DFT results

With r2SCAN, without spin-orbit coupling, we obtain for YInTeO$_{6}$ in P321, trigonal an electron effective mass of 0.41 m₀.
With DFT (r2SCAN), we obtain for NaLiHgS$_{2}$ in P3m1, trigonal an electron effective mass of 0.17 m₀.
With DFT (r2SCAN), we obtain for BiCl3 in Cmcm an electron effective mass of 0.57 m₀.
With r2SCAN+rVV10, we obtain for HfSeIBr in Pnma, orthorhombic an electron effective mass of 0.86 m₀.
Calculations on 1T-hafnium disulphide in P$\bar{3}$m1, trigonal with DFT (r2SCAN) yield an electron effective mass of 0.64 m₀.
As measured, BaSnO3 (cubic perovskite, Pm-3m) has an electron mass of 0.36 m_e (film, 7.6e+20 carriers per cm³, heavily n-type doped, nonparabolic band). Calculations on cubic barium tin oxide in Pm$\bar{3}$m, cubic with DFT (r2SCAN) yield an electron effective mass of 0.20 m₀.
With r2SCAN+D4, we obtain for BiRhS in Pca21 an electron effective mass of 0.49 m₀.
With DFT (r2SCAN), we obtain for PbSn3Se2S2 in Pm an electron effective mass of 0.22 m₀.
Calculations on K$_{2}$Ce(BO$_{3}$)$_{2}$ in R$\bar{3}$m, rhombohedral with DFT (r2SCAN) (remark: or more) yield an electron effective mass of 50.00 m₀.
Calculations on LiPbSeBr in P4/nmm, tetragonal with DFT (r2SCAN) yield an electron effective mass of 0.24 m₀.
With DFT (r2SCAN), we obtain for TlBa$_{2}$VO$_{6}$ in Fm$\bar{3}$m, cubic an electron effective mass of 0.33 m₀.
Calculations on GeSb$_{2}$O$_{6}$ in P312, trigonal with DFT (r2SCAN) yield an electron effective mass of 0.43 m₀.
Calculations on Cd$_{4}$AsSe$_{2}$Cl in Pmn2$_{1}$, orthorhombic with DFT (r2SCAN) yield an electron effective mass of 0.13 m₀.
With r2SCAN+rVV10, we obtain for Sc$_{2}$Sn$_{3}$S$_{7}$ in C2/m, monoclinic an electron effective mass of 0.47 m₀.
Calculations on tin diiodide in Pmmn, orthorhombic with DFT (r2SCAN) yield an electron effective mass of 0.24 m₀.
With DFT (r2SCAN), we obtain for NaCdSb in Pnma, orthorhombic an electron effective mass of 0.15 m₀.
With DFT (r2SCAN), we obtain for CuAlCl4 in P-42c an electron effective mass of 0.42 m₀.
Calculations on CrTeI in I41md with r2SCAN+rVV10 yield an electron effective mass of 0.62 m₀.
With DFT (r2SCAN), we obtain for antimony selenobromide in Pnma, orthorhombic an electron effective mass of 0.44 m₀.
Calculations on Ba$_{4}$SnS$_{5}$ in I4/mmm, tetragonal with DFT (r2SCAN) yield an electron effective mass of 0.26 m₀.
Calculations on PdZr2Se2S2 in Pm with DFT (r2SCAN) yield an electron effective mass of 0.75 m₀.
Calculations on CdHSBr in P6$_{3}$mc, hexagonal with DFT (r2SCAN) yield an electron effective mass of 0.28 m₀.
With DFT (r2SCAN), we obtain for TlInO2 in R-3m an electron effective mass of 0.27 m₀.
Calculations on TlBiMo$_{2}$O$_{8}$ in Pccm, orthorhombic with DFT (r2SCAN) yield an electron effective mass of 0.84 m₀.